Computed values

orthorhombic AgZn4 in Immm by r²SCAN => bulk modulus 94 GPa
tetragonal SrMnNiAs2 in I-4m2 by r²SCAN => bulk modulus 60 GPa
LaSc2MgPd4 in R-3m by r²SCAN => bulk modulus 80 GPa
YNi4Cu8 in I4/mmm by r²SCAN => bulk modulus 156 GPa
C20H18F4N2NiO6 in P-1 by r2SCAN+rVV10 => bulk modulus 16 GPa
triclinic MgMn5Ti(PO4)6 in P1 by r2SCAN+U => bulk modulus 99 GPa
rhombohedral Ag3WO3F3 in R3 by r²SCAN => bulk modulus 59 GPa
tetragonal SnGe2O4 in P4_2/mbc by r²SCAN => bulk modulus 74 GPa